First-principles data

clean (110) surface of molybdenum, surface Mo atom (bonded to 10 Mo, and to O of the adsorbate; 0.1 Å above the adsorbate-free surface's top heavy atom; one of 3 alike) beside intact adsorbed Hf(OiPr)4, θ = 0.65 nm⁻²; r²SCAN ΔSCF on r²SCAN+rVV10 geometries (remark: its lab check passed, but had no case like this); binding energy of the Mo 3d5/2 photoemission line (zero at the Fermi level, calibrated using one measured line): 227.91 eV; Mo 3d5/2 BE shift from the substrate signal: 0.01 eV; ΔBE_initial(Mo 3d5/2) vs. substrate peak: 0.18 eV; final-state (screening) contribution to the Mo 3d5/2 binding energy shift from the substrate line: -0.17 eV